Calculations on the gas-phase dissociative ionization e⁻ + InMe2(dmae) → InMe2 + dmae⁺ (rearranged) + 2 e⁻ (dmae: 2-dimethylaminoethoxo) with ωB97M-V//ωB97X-D3(BJ) (remark: not checked against measurements) yield a thermodynamic threshold energy at 0 K of 8.92 eV.
With rev-vdW-DF2 on r2SCAN+rVV10 geometries, we obtain for one Bi atom on free-standing monolayer graphene with a pore from four removed atoms (one C and its three nearest neighbours) edged by 6 atoms each bearing one H (remark: not checked against measurements) an energy barrier for passing through the monolayer from the landing site of 1.19 eV and an energy barrier for passing through the monolayer from its lowest-energy site of 1.37 eV.
With r2SCAN (VASP), we obtain for substitutional Sb solute on the Ag site at a coherent (111) twin boundary in Ag [Fm-3m] (remark: this method missed its lab check) a change in fault energy per 1% of sites, estimated for a dilute random solid solution of -1.4 mJ/m².
With r2SCAN+rVV10, we obtain for Gd-doped tetragonal (P42/nmc) HfO2 with Gd on 12.5% of cation sites and compensating vacancies on 3.12% of O sites (stress-free, one quasi-random Hf28Gd4O62 cell) (remark: the tetragonal cell is distorted, and is tetragonal only on average) an effective coordination number of gadolinium of 7.8, an average bond length lav of Gd of 2.363 angstrom, an effective coordination number of hafnium of 6.6, an average bond length lav of Hf of 2.133 angstrom, an effective coordination number of oxygen of 3.4 and an average bond length lav of O of 2.153 angstrom.
Calculations on a cadmium substitutional on silicon in α-quartz SiO2 [P3221] (net spin 0 μB at charge 0 and 1 μB at charge -1) with DD-r2SCAN (remark: it has rearranged away from the named sites; a lower electronic state was found; one vibration describes it poorly; such values missed their lab check) yield a Huang–Rhys S of the final charge state 0 after a vertical transition at the geometry of charge state -1 of 80, an energy of the effective phonon mode at charge 0, 1D configuration coordinate for the 0/-1 transition of 48 meV, a Huang–Rhys S of the final charge state -1 after a vertical transition at the geometry of charge state 0 of 230 and an energy of the effective phonon mode at charge -1, 1D configuration coordinate for the 0/-1 transition of 24 meV.
Calculations on the reaction Mo((CH3)3CN)* → Mo* + (CH3)3CN* on Mo(110) precovered with 10.7 O per nm² (1.12 nm² cell) with optB88-vdW//rev-vdW-DF2 (remark: the same calculation in rev-vdW-DF2 missed its lab check on clean surfaces' barriers; the layer rearranges into a higher form than its reference, and a lower one may exist; the layer has a lower arrangement that the search missed; no saddle, and the path may rise further) yield a maximum energy along the proposed reaction path, relative to the adsorbed reactant of 0.31 eV.
With scalar-relativistic PBE0, we obtain for an isolated system of one neutral vanadium atom and one neutral nickel atom (lowest electronic state found, head-on collision, by centre-of-mass energy) (remark: not checked against measurements) a r_min at 1 eV of 1.618 angstrom, a r_min at 3 eV of 1.503 angstrom, a r_min at 10 eV of 1.319 angstrom, a r_min at 30 eV of 1.130 angstrom, a r_min at 100 eV of 0.907 angstrom and a r_min at 300 eV of 0.703 angstrom.
With HSE06 on r2SCAN geometries, we obtain for an In atom (bonded to 6 O; 3.77 Å from the defect) at interstitial H (charge +1; as a hydroxyl; nearest metals Zn at 2.4 Å, In at 2.6 Å, In at 2.7 Å, Zn at 2.9 Å and Zn at 3.0 Å) in amorphous InGaZnO4 generated with a cooling rate of 3 K/ps (remark: such values missed their lab check, which had only other elements; a learned potential made the glass) a ¹¹⁵In C_Q of -146 MHz.
With ωB97X-D3(BJ), we obtain for the reactant complex (RC) for the ligand-exchange reaction RuCl2(CO)3 + AlH3 → RuHCl(CO)3 + AlH2Cl in the gas phase (singlet) an aluminum–chlorine distance for the bond that the reaction forms of 2.39 angstrom and a Mayer bond order (MBO) of the Al–Cl bond created during the reaction of 0.48.
With PBE0-D3(BJ)//ωB97X-D3(BJ), we obtain for the gas-phase dissociative electron attachment e⁻ + AlH2(OMe) → AlH2 + OCH3⁻ (remark: not checked against measurements) a thermodynamic threshold energy at 0 K of 3.26 eV.
Calculations on plasma-free ALD of Rh metal on Rh(211) with the Rh(I) precursor CpRh(CO)2 and N2H4 (doses: 10 Pa for 2 s then 100 Pa for 10 s, with 5 s purges) with a mean-field microkinetic model on optB88-vdW//rev-vdW-DF2 (worse than guessing on published processes) (remark: this model missed its lab check; every site acts as a step edge in the model; the precursor already loosens a ligand as it lands; the model has no sink for the precursor's carbon, so any that stays limits growth; self-limited growth) yield a net growth per cycle (GPC) of Rh at 400 °C of 3.2 atoms/nm².
Calculations on an ordered monolayer of the phosphonic acid C11H25O4P (R-PO(OH)2 → RPO3H* + ½ H2, R = 11-hydroxyundecyl) on bare W(110) (4.04 molecules per nm², 2 per cell) with r2SCAN+rVV10 on rev-vdW-DF2 geometries (remark: this kind of calculation missed its lab check; such changes were mostly too negative) yield a work function shift ΔΦ on coating of -3.21 eV.
With CCSD(T)//ωB97X-D3(BJ), we obtain for the vapor-phase elimination of atomic I from SiFI3 to give SiFI2 (remark: not checked against measurements) a bond cleavage energy at 0 K of 2.94 eV.
With r2SCAN meta-GGA, we obtain for CeO2 [Fm-3m] (fluorite-type structure, in tension along [111], other stresses relaxed) a deformation energy ΔE at 1% strain in tension of 0.6 meV atom⁻¹, a deformation energy ΔE at 2.5% strain in tension of 3.7 meV atom⁻¹, a deformation energy ΔE at 5% strain in tension of 13.9 meV atom⁻¹, a deformation energy ΔE at 7.5% strain in tension of 29.1 meV atom⁻¹, a deformation energy ΔE at 10% strain in tension of 48.0 meV atom⁻¹ and a deformation energy ΔE at 12.5% strain in tension of 69.1 meV atom⁻¹.
Calculations on Se-site Te in free-standing 2H-WSe2 single layer with HSE06 hybrid DFT (remark: a lower bound, as the guest's own compounds aren't counted; not checked against measurements) yield a defect formation energy in the neutral charge state, W-rich limit, elemental solid Te reference of -0.12 eV and a defect formation energy in the neutral charge state, Se-rich limit, elemental solid Te reference of 0.85 eV.
Calculations on CaCu5-type YCu5 ((10-10) top surface, current along [0001], single crystal with fully diffuse surfaces) with r2SCAN + a Boltzmann size-effect model (remark: not checked against measurements; its bulk resistivity comes from a calculation that missed its lab check) yield a resistivity at 295 K for a film thickness of 5 nm of 9.24 μΩ-cm, a resistivity at 295 K for a film thickness of 10 nm of 7.36 μΩ-cm and a resistivity at 295 K for a film thickness of 20 nm of 6.35 μΩ-cm.
Calculations on rutile TiO2 with 1 Al_Ti and 1 H_i per 8-f.u. cell (lowest arrangement found, (110) film at -2% biaxial strain, space group P1, the ideal rutile cell's axes a ≤ b) with r2SCAN+rVV10 (remark: not checked against measurements; the cell is polar, so this may be a frozen ferroelectric's response; undoped rutile TiO2 comes out much too soft; includes local shifts around the defects) yield a polarization estimated from nominal ionic charges of 14.1 μC/cm².
Calculations on the step running along [-12-10] that results from misorientation towards (0001) on the (10-11) surface of Ru [P63/mmc] (unreconstructed, terrace ending in a close pair of planes, one layer high, from the vicinal (10-12) surface with terraces 6.0 Å wide, lowest-energy edge termination in PBEsol, whose least coordinated atom is Ru with 7 neighbours, for the Ru atom with 7 neighbours within 3.15 Å) with DFT (PBEsol) yield a z − z_bulk (z along the outward normal of the vicinal surface) of -0.15 angstrom, an average relative bond-length change Δd/d_bulk of -2.7 % and a mean energy of the filled d states (EF set to zero) of -2.60 eV.
Calculations on the reaction cyclo[C(CH3)CH2CH2CH2CH2]* → cyclo[C(CH3)CH2CH2CH2CH]* + H* on Si-terminated PtSi(011) (axes b < a < c) with RPBE//rev-vdW-DF2 (remark: not checked against measurements) yield a ΔE of reaction with adsorbates at infinite separation of -0.32 eV.
With r2SCAN meta-GGA, we obtain for LiTaO3 [R3c] (LiNbO3-type structure, in biaxial tension in (10-10), equal strains in the plane, free along its normal) (remark: on a k-mesh that may miss the band edges; past the first instability in r2SCAN) a calculated band gap at 6% biaxial strain of 4.08 eV, a calculated band gap at 8% biaxial strain of 4.13 eV, a calculated band gap at 9% biaxial strain of 4.22 eV and a calculated band gap at 10% biaxial strain of 4.33 eV.
With rev-vdW-DF2, we obtain for CoCp(CO)2 adsorbed on Si-terminated CoSi2(111) precovered with 16.1 Si per nm² (1.49 nm² cell) (remark: this method missed its lab check on clean surfaces) a surface binding energy of the adsorbate, Eb (negative if bound) of -0.86 eV and a change in adsorbate binding energy from the clean surface (positive = weakened, negative = strengthened) of 0.46 eV.
Calculations on wurtzite Al0.75Sc0.25N with O on 12.5% of the anion sites and compensating vacancies on 4.17% of the cation sites (stress-free, one quasi-random Al34Sc12N42O6 cell, single domain) with r2SCAN meta-GGA (remark: not checked against measurements) yield an elastic tensor component C11 of 305 GPa, an elastic tensor component C12 of 138 GPa, an elastic tensor component C13 of 114 GPa, an elastic tensor component C33 of 239 GPa and an elastic tensor component C44 of 99 GPa.
Calculations on the reaction Si-C + H2O → Si-OH + H-C of one molecule with one Si-C bond in amorphous SiBCN containing 8 atomic percent hydrogen (modeled as Si28B24N54C8H10) (at one 1.9 Å bond picked as typical, with the attacked Si bonded to 2 N and 2 C, and the leaving C to 2 B and 2 Si at angles of 95°, 115° and 130° to the bond) with r2SCAN+rVV10 (remark: the glass is a bond-switching model; this glass's gap and easiest reactions may be those of defects) yield a ΔZPE of the pre-reaction complex (vs. free molecule + bare glass) of 0.11 eV.
Calculations on Sn on Ga's site next to a vacancy of Ga in wurtzite GaN [P63mc] (charge -1, spin 1/2, about C1 symmetry, nucleus: Ga with 4 N at 1.92 to 1.96 Å, 1.92 Å from the atom with the most spin, the lower in isotropic coupling's size of 2 such) with DD-PBE0 on HSE06 geometries (remark: the isotropic part lacks core polarization) yield a gallium-69 contact hyperfine constant of -98.3 MHz and a ⁶⁹Ga anisotropic hyperfine parameter b (A∥ = a + 2b) of 1.02 MHz.